Y on Al's site in a stack of amorphous Al2O3 between Mo(110) electrodes, 2.7 Å from the electrode's outer plane at interface 1, at a site bonded to 4 O, 8.9×10¹³ per cm² by LAK (remark: one site in one model; includes a wider rearrangement of the stack; not checked against measurements) -> formation energy at the electrode's Fermi level (against hcp Y and fcc Al) -0.80 eV
methylated amorphous SiO$_2$ with 2.8 × 10¹⁴ Si-CH$_3$/cm² and 1.4 × 10¹⁴ OH/cm² (SiOCH model), reaction [C2H3O2]* + Hf(NMe2)4 → NMe2* + [C2H3O2]Hf(NMe2)3 (Hf(NMe2)4 = tetrakis(dimethylamido)hafnium) at a full inhibitor layer of acetic acid (bound by AcOH + OH* → C2H3O2* + H2O; 0.7 per nm²), cell footprint 1.45 nm² by r2SCAN+rVV10 (remark: not checked against measurements; one patch of a glass that a learned potential made; the slab may have a lower form) -> E(separated products) − E(separated reactants) -0.85 eV
N on O's site in amorphous InGaZnO4 of low density (4.75 g/cm³), at an O site originally bonded to Ga at 1.83 Å, Zn at 2.00 Å, In at 2.06 Å, Fermi level at the conduction band minimum, against ½N2 and ½O2 by r2SCAN (remark: a learned potential made the glass; not checked against measurements, and a related check on crystals missed; one site in one model) -> energy of formation for charge state +1 5.66 eV, energy of formation for charge state -1 4.09 eV
Si(100)-(2×1), with one Cl on each dimer atom, C atom (in CH3; bonded to 3 H, and to Si of the surface) of reacted GaMe3 (split into C2H6ClGa (with Cl from the slab, with no bond to the surface) and CH3 (on Si)), coverage 0.85 per nm² by r2SCAN ΔSCF on r2SCAN+rVV10 geometries (remark: its lab check passed, but had no case like this; other products may be lower) -> E$_B$(C 1s) (adsorbate-free surface E$_{vac}$ = 0, calibrated to one experimental line) 289.32 eV
surface reaction CH$_3$C(CH$_3$)N_ads → CH$_3$C(CH$_2$)N_ads + H_ads on single-crystal Mo(111) by optB88-vdW//rev-vdW-DF2 (remark: not checked against measurements) -> reaction energy with each species adsorbed separately -0.44 eV
a Si vacancy near the interface of Si3N4 on Si(001), 3.8 Å into the Si from interface 2, at a site bonded to 4 Si by HSE06 (remark: one site in one model) -> total spin magnetization in charge state +1 1 Bohr magnetons, d$_{min}$(Si–Si) across the vacancy, q = +1 2.59 angstrom, largest atomic Hirshfeld spin population, on Si, charge state +1 0.39 Bohr magnetons
reaction C2* → 2 C* on Si-terminated C54-TiSi2(111) by harmonic transition-state theory on RPBE//rev-vdW-DF2 (remark: the surface itself rearranges) -> log10 of the reverse reaction rate per site in s⁻¹ at unit coverages and 300 °C -0.2
H-terminated Si$_{0.75}$Ge$_{0.25}$(001)-(2×1) apart from the reaction site, pseudomorphically strained to Si (−1.0%), reaction SiHCl3(g) → SiHCl2* + Cl* (dissociative adsorption; SiHCl2 goes to the Ge atom and Cl to the Si atom) at the two atoms of one dimer (bare Si and bare Ge), cell cross-section 2.36 nm² parallel to the surface by transition-state theory on rev-vdW-DF2//r2SCAN+rVV10 (remark: r2SCAN+rVV10 missed its lab check on barriers; one random arrangement of the alloy) -> log10 of the reaction rate per free site in s⁻¹ from the gas at 1 Torr and 400 °C 1.0, log10 of the reaction rate per free site in s⁻¹ from the gas at 1 Torr and 600 °C 1.1, log10 of the reaction rate per free site in s⁻¹ from the gas at 1 Torr and 800 °C 1.2, log10 of the reaction rate per free site in s⁻¹ from the gas at 1 Torr and 1000 °C 1.3, log10 of the rate constant in s⁻¹ from the adsorbed state at 400 °C 9.5, log10 of the rate constant in s⁻¹ from the adsorbed state at 600 °C 10.0